First-principles data

O vacancy with added S near the amorphous SiO2/amorphous InGaZnO4 interface (0.8 Å into the amorphous InGaZnO4 from interface 1) was studied in r2SCAN (remark: one site in one model; shallow levels aren't counted; the passivant doesn't stay bonded at the defect; includes a wider rearrangement of the stack; a more oxidized form may be more stable; its depth differs with its charge), where its thermodynamically stable charge state with EF at the valence band maximum of amorphous InGaZnO4 equals 6 e.
a vacant Ga site with added H near the interface between amorphous HfO2 and the amorphous InGaZnO4 beneath it (1.0 Å into the amorphous InGaZnO4 from interface 1) was studied in TASK (remark: one site in one model; shallow levels aren't counted; the defect moves or rebonds away from this site; includes a wider rearrangement of the stack; a broken-symmetry spin state; its depth differs with its charge), where its thermodynamically stable charge state with EF at the valence band maximum of amorphous InGaZnO4 equals 4 e and its stable defect charge for the Fermi level at the bottom of the conduction band of amorphous InGaZnO4 equals -2 e.
Within TASK, a single oxygen vacancy flanked by 2 N that substitute for 2 O, near the interface of amorphous Al2O3 on amorphous InGaZnO4 (0.2 Å into the amorphous InGaZnO4 from interface 1) (remark: one site in one model; shallow levels aren't counted; involves a charge at which two N have bonded as N2 or its anion; the defect moves or rebonds away from this site; includes a wider rearrangement of the stack; its depth differs with its charge) is found to have a thermodynamically stable charge state with EF at the valence band maximum of amorphous InGaZnO4 of 6 e.